First-principles data

HSE predicts that the (0 1 0) surface of Y2MnS4 in Cmc2_1, no. 36 (S termination above S and Y, from the bulk band edges) has a CBM depth below vacuum of 4.5 eV.
r²SCAN gives the (0 0 1) surface of tricopper silicide (Cu3Si) in Pmmn, no. 59 (Cu termination above Si) a γ_surf of 1.3 J/m^2.
r2SCAN+U+rVV10 predicts that the (10-13) surface of CdI2-type vanadium diiodide in P-3m1, no. 164 (I termination above I, V and I) has a γ_surf of 0.3 J/m^2.
r2SCAN with HSE06 band edges gives Vac_O in Sr7Zr(BO3)6 in R-3, no. 148 (frac. coords [0.01, 0.74, 0.8], Wyckoff symbol 18f) a charge-state transition level (+2/+1) referenced to the VBM of 3.08 eV, a charge-state transition level (+2/+1) under the CBM of 2.78 eV, a charge-state transition level (+1/0) referenced to the VBM of 3.46 eV, a donor ionization energy (+1/0) of 2.40 eV, an acceptor ionization energy (0/-1) of 5.36 eV and a charge-state transition level (0/-1) under the CBM of 0.50 eV.